Simulation summary

## CdCaGe [P4/nmm]
r²SCAN-L results
formation enthalpy: -0.48 eV atom⁻¹